DFT results

At the r2SCAN shifted to the HSE06 gap level, TaNpO4 (P2/c, #13) shows a n(589 nm, E ⊥ ab) of 2.56, a RI at 589 nm (along b) of 2.65 and an a-axis refractive index at 589 nm of 2.85.
At the r2SCAN shifted to the HSE06 gap level, Pa2Am4O11 (C2) shows a refractive index in the long-wavelength limit of 2.39, an electronic contribution to the dielectric constant of 5.73, an index of refraction at 589 nm of 2.92, a long-wavelength Δn of 0.046, a Δn at 589 nm of 0.439 and a direct optical absorption onset E_onset at 1 μm⁻¹ of 2.17 eV.
According to DFT-r2SCAN, Ga2AgMgSr (Imm2, #44) has a mean atomic volume of 22 Å³ per atom.
At the r2SCAN+rVV10 level, Cd3Te2S (P3m1, #156) shows an average Bader volume of Cd of 23.2 Å3, an average Bader volume of Te of 42.5 Å3 and an average Bader volume of S of 32.5 Å3.